First-principles data

When the 193Ir Mössbauer spectrum of Sc3IrGaAl2Ge2 (Amm2) is calculated with r²SCAN, the isomer shift against Ir metal (Ir) is 0.87 mm/s.
When the 193Ir Mössbauer spectrum of TiTaWIr (F-43m) is calculated with r²SCAN, the isomer shift against Ir metal (Ir) is 1.29 mm/s and the quadrupole splitting (Ir) is 0.00 mm/s.
We ran r²SCAN on the Mössbauer hyperfine parameters of 193Ir in Zn2FeIrO6 (zinc iron iridium oxide) (P2_1/c) and found that its isomer shift against Ir metal (Ir) is -0.20 mm/s.
We ran r²SCAN+rVV10 on the Mössbauer hyperfine parameters of 193Ir in CsCaIrCl6 (cesium calcium iridium chloride) (P312) and found that its isomer shift against Ir metal (Ir) is -2.08 mm/s.